{"compound": "amorphous InGaZnO₄ cooled from the melt at 270 K/ps", "system": "In atom (bonded to 6 O; to 5 O without the defect; 2.63 Å from the defect) at interstitial H (charge -1; as a hydroxyl; nearest metals Zn at 2.6 Å, In at 2.6 Å, In at 2.7 Å, Ga at 3.0 Å and In at 3.4 Å)", "method": "r²SCAN", "remark": "such values missed their lab check, which had only other elements; a learned potential made the glass; metals trap two of the electrons, and in HSE06 such forms are almost never as stable as charge +1", "indium-115 quadrupolar coupling C_Q [MHz]": 62, "quadrupolar asymmetry": 0.85}